[r2SCAN+D3(BJ)] VWS3Se (P3m1), at 2 GPa: near-Fermi-level density of states (DOS, window half-width ≈ 0.4 eV) = 0.186 states/eV per atom, spin polarization near EF = -47.94 %, largest local magnetic moment (spin contribution) = 0.917 μB
[DFT (PBEsol)] Ag₂BiPO₆ (C2/m, No. 12), lattice fixed to that of Ag₂VPO₆: near-Fermi-level density of states (DOS, window half-width ≈ 0.4 eV) = 0.377 states/eV per atom
[DFT (LDA)] TaNb₂WSe₈ (Pmm2, No. 25): near-Fermi-level density of states (DOS, window half-width ≈ 0.4 eV) = 0.582 states/eV per atom
[DFT (r2SCAN)] Sn₅Ge₃Pb₄ (P3m1, No. 156): near-Fermi-level density of states (DOS, window half-width ≈ 0.4 eV) = 0.263 states/eV per atom
[SOGGA] IrCo₃Ni (Imm2, No. 44), biaxially strained by +1% in the (010) plane: near-Fermi-level density of states (DOS, window half-width ≈ 0.4 eV) = 1.318 states/eV per atom, largest local magnetic moment (spin contribution) = 1.645 μB
[DFT (PBEsol)] CuNiAl12 (R-3), -1.5% uniaxial strain along [11-20]: near-Fermi-level density of states (DOS, window half-width ≈ 0.4 eV) = 0.398 states/eV per atom, ΔE vs. the undeformed cell = 1.429 meV atom⁻¹, uniaxial normal stress (compression negative) = -1.912 GPa
[AM05] LaIrSi (P2₁3, No. 198), under an applied pressure of 1 GPa: near-Fermi-level density of states (DOS, window half-width ≈ 0.4 eV) = 0.406 states/eV per atom
[r2SCAN+rVV10] SrMnNiGe₂ (F222, No. 22), F222 ordering: near-Fermi-level density of states (DOS, window half-width ≈ 0.4 eV) = 0.518 states/eV per atom, spin polarization near EF = 7.28 %, largest local magnetic moment (spin contribution) = 3.846 μB, total energy with respect to the I4̄m2-ordered phase = 18.30 meV atom⁻¹